mBEEF gives a neutral Te antisite on the Se site (Te_Se) (site 3 of 3) in monoclinic Hf5S5Se3Te2 (Cm) (30-atom cell, chemical potentials of the pure elements) (remark: doubtful: it includes the strain energy of another functional's geometry) a formation energy of 0.93 eV.
PET-OMat-S (machine-learned potential) gives a neutral Ta vacancy (13-fold site) in a sheet of Ta2Se (54-atom cell, Se-rich) a formation energy of 0.21 eV.
DFT (PBEsol) gives a neutral Li-on-Ti antisite (site 3 of 3) in LiTi3O6 (R3) (40-atom cell, from the pure elements) a formation energy of 0.77 eV.
DFT-LDA gives a neutral Sn-on-Zr antisite in SnZr2MoS8 (C2/m) (24-atom cell, from the pure elements) (remark: doubtful: it includes the strain energy of another functional's geometry) a formation energy of 3.73 eV.
r2SCAN+D3(BJ)-ATM predicts that a neutral O vacancy (V_O) (site 3 of 3) in monoclinic KH3Cu2P2O8F2 (C2/m) (36-atom cell, chemical potentials of the pure elements) has a formation energy of 4.11 eV.
HSE06 hybrid DFT predicts that a neutral O vacancy (next to 1 Ru) in Sr4RuFeO8 (Cmmm) (28-atom cell, from the pure elements) (remark: doubtful: it includes the strain energy of another functional's geometry) has a formation energy of 3.86 eV.
r2SCAN meta-GGA gives a neutral Al antisite on the Ti site (Al_Ti) (next to 1 Ag, 5 Al, 6 Cu and 4 Ti) in orthorhombic Ti4AgCu3Al4 (Amm2) (36-atom cell, chemical potentials of the pure elements) a formation energy of 0.75 eV.
BEEF-vdW predicts that a neutral La antisite on the Rh site (La_Rh) in orthorhombic La5Rh2Ge (Fmmm) (32-atom cell, chemical potentials of the pure elements) (remark: doubtful: it includes the strain energy of another functional's geometry) has a formation energy of 3.17 eV.